First-principles data

With HSE06 ΔSCF on r2SCAN+rVV10 geometries, we obtain for a C atom (in CH3Cl2HfO; bonded to 3 H and O) of the adsorbed product of the step O-HfCl3* + MeOH → O-HfCl2(OMe)* + HCl (earlier: HfCl4 binds at O-H and loses Cl as HCl) on (101) surface of α-cristobalite SiO2 with a single-silanol density of 4.9 nm⁻² (surface coverage 0.61 nm⁻²) (remark: not checked against measurements; the product may have lower forms) a C 1s ΔBE vs. C bonded to 3 H and O in MeOH gas of -0.50 eV.
Calculations on CHCCC/Ru(10-15) with rev-vdW-DF2 yield a smallest bond length between C of the adsorbate and Ru of the surface of 2.09 Å, a longest C-C bond length in the adsorbate of 1.39 Å and an intra-adsorbate C–H bond length of 1.10 Å.
Calculations on the gas-phase reaction [GeBr2]2 → 2 GeBr2 with ωB97M(2)//PBE0-D3(BJ) (remark: not checked against measurements) yield a 298 K dissociation enthalpy of 77.1 kJ mol⁻¹.
With r2SCAN+rVV10, we obtain for a 5-layer stack of MoS2 in AbA BaB AbA BaB AbA stacking (sites lettered from the bottom, anions in capitals) an in-plane lattice constant held at the single-layer value of 3.171 Å.